orthorhombic Sc₄Ga₃Al (space group Pmm2, No. 25) | r2SCAN | closest Ga–Al contact distance 2.54 Å | shortest Ga–Ga distance 2.54 Å | closest Sc–Ga contact distance 2.86 Å
La2CoPtN (space group P4/mmm) | r2SCAN | closest Co–N contact distance 1.83 Å | closest La–N contact distance 2.60 Å | closest La–Pt contact distance 3.18 Å
tetragonal Pd₁₂Bi₃Te (space group P4/mmm, No. 123) | r2SCAN | closest Pd–Bi contact distance 2.84 Å | shortest Pd–Pd distance 2.86 Å | closest Pd–Te contact distance 2.88 Å
monoclinic C₁₂H₁₆Cu₃N₁₆O₂ (space group C2/m, No. 12) | r2SCAN+rVV10 | closest C–H contact distance 1.09 Å | shortest N–N distance 1.31 Å | closest C–N contact distance 1.33 Å | closest C–O contact distance 1.42 Å | closest Cu–N contact distance 1.97 Å
hexagonal Mn₂Ge (space group P6₃/mmc, No. 194) | r2SCAN | closest Mn–Ge contact distance 2.50 Å | shortest Mn–Mn distance 2.67 Å
Hf2Ti3Rh (space group R-3m) | r2SCAN | closest Ti–Rh contact distance 2.58 Å | closest Hf–Ti contact distance 3.00 Å
tetragonal Ti₂Pd₂Ag₂InAl (space group P-4m2, No. 115) | r2SCAN | closest Pd–Al contact distance 2.68 Å | closest Ti–Pd contact distance 2.68 Å | closest Ti–Ag contact distance 2.72 Å | closest Ag–In contact distance 2.83 Å
Zr6PdAs2 (space group P-62m) | r2SCAN | closest Zr–Pd contact distance 2.68 Å | closest Zr–As contact distance 2.85 Å
CaLa3Fe4O12 (space group Pm) | r2SCAN+U | closest Fe–O contact distance 1.97 Å | closest Ca–O contact distance 2.36 Å | closest La–O contact distance 2.40 Å
Sc2IrSn (space group P4/mmm) | r2SCAN | closest Sc–Ir contact distance 2.78 Å | shortest Sn–Sn distance 3.14 Å
orthorhombic Na₂SrVO(PO₄)₂ (space group Pnma, No. 62) | r2SCAN+U | closest P–O contact distance 1.52 Å | closest V–O contact distance 1.61 Å | closest Na–O contact distance 2.26 Å | closest Sr–O contact distance 2.40 Å
rhombohedral RbLi₂BiCl₆ (space group R-3, No. 148) | r2SCAN+rVV10 | closest Li–Cl contact distance 2.53 Å | closest Bi–Cl contact distance 2.71 Å | closest Rb–Cl contact distance 3.26 Å
Y4AgZn3 (space group R-3m) | r2SCAN | closest Y–Zn contact distance 3.04 Å | closest Y–Ag contact distance 3.11 Å
Y2Rh3Ir2B4 (space group Fmmm) | r2SCAN | closest Ir–B contact distance 2.11 Å | closest Rh–B contact distance 2.13 Å | closest Y–B contact distance 2.96 Å
tetragonal Ca₄YSe₅ (space group I4/m, No. 87) | r2SCAN+rVV10 | closest Y–Se contact distance 2.89 Å | closest Ca–Se contact distance 2.92 Å
monoclinic C₅H₉LiO₂ (space group P2₁/c, No. 14) | r2SCAN+rVV10 | closest H–C contact distance 1.09 Å | closest C–O contact distance 1.26 Å | closest Li–O contact distance 1.90 Å
orthorhombic Ba₂NiSb₂ (space group Ibam, No. 72) | r2SCAN+rVV10 | closest Ni–Sb contact distance 2.56 Å | closest Ba–Ni contact distance 3.38 Å
Ca2AgGeSi2 (space group Fmmm) | r2SCAN | shortest Si–Si distance 2.31 Å | closest Ge–Si contact distance 2.39 Å | closest Ag–Si contact distance 2.44 Å | closest Ca–Ge contact distance 3.17 Å | closest Ca–Ag contact distance 3.22 Å
CsPdTe (space group C2/m) | r2SCAN+rVV10 | closest Pd–Te contact distance 2.60 Å | closest Cs–Pd contact distance 3.43 Å
trigonal KBiMgBr₆ (space group P312, No. 149) | r2SCAN+rVV10 | closest Mg–Br contact distance 2.68 Å | closest Bi–Br contact distance 2.87 Å | closest K–Br contact distance 3.22 Å
tetragonal Sc₂RhPt₉ (space group P4/mmm, No. 123) | r2SCAN | shortest Pt–Pt distance 2.78 Å | closest Rh–Pt contact distance 2.78 Å | closest Sc–Pt contact distance 2.80 Å
rhombohedral Ba₂AmTeO₆ (space group R-3, No. 148) | r2SCAN | closest Te–O contact distance 1.96 Å | closest Am–O contact distance 2.26 Å | closest Ba–O contact distance 2.72 Å
tetragonal Zr₄FeCo₃ (space group I4/mmm, No. 139) | r2SCAN | closest Zr–Co contact distance 2.77 Å | closest Zr–Fe contact distance 2.77 Å
monoclinic Na₅Co₂O₅ (space group C2/c, No. 15) | r2SCAN+U | closest Co–O contact distance 1.78 Å | closest Na–O contact distance 2.29 Å
Li2Mo4O13 (space group P-1) | r2SCAN | closest Mo–O contact distance 1.68 Å | closest Li–O contact distance 1.90 Å
tetragonal RbLiPa₂Te₅ (space group I4/mcm, No. 140) | r2SCAN+rVV10 | closest Li–Te contact distance 2.68 Å | closest Pa–Te contact distance 3.10 Å | closest Rb–Te contact distance 3.78 Å
orthorhombic Ba₄AuN (space group Cmcm, No. 63) | r2SCAN | closest Ba–N contact distance 2.49 Å | closest Ba–Au contact distance 3.52 Å
hollandite titania | r2SCAN | closest Ti–O contact distance 1.87 Å
triclinic Pd₄Ge (space group P-1, No. 2) | r2SCAN | closest Pd–Ge contact distance 2.47 Å
monoclinic In₃PaBr₇ (space group Cm, No. 8) | r2SCAN+rVV10 | closest Pa–Br contact distance 2.78 Å | closest In–Br contact distance 3.01 Å
cubic Mg₂RhPd (space group Fm-3m, No. 225) | r2SCAN | closest Mg–Pd contact distance 2.70 Å | closest Mg–Rh contact distance 2.70 Å
monoclinic TlPdInF₆ (space group C2, No. 5) | r2SCAN | closest Pd–F contact distance 1.98 Å | closest In–F contact distance 2.01 Å | closest Tl–F contact distance 2.61 Å